DFT results

Pd2In3 in P-3m1, Pb substituting for In (6-fold site), 5.56% Pb
functional: MS-PBEl
density of electronic states g(E) within roughly 0.4 eV on either side of the Fermi level: 0.284 states/eV per atom

AlMo2TiC2 MAX phase, vanadium dopant on a molybdenum site, doped with 6.25% vanadium
functional: DFT-r2SCAN
remark: doubtful: the average over energy may be far from the value at the Fermi level itself, and can even change the other way
density of electronic states g(E) within roughly 0.4 eV on either side of the Fermi level: 0.431 states/eV per atom